DFT results

- Au11Ba [I4_1/amd]: DFT (r2SCAN) energy of formation -0.23 eV per atom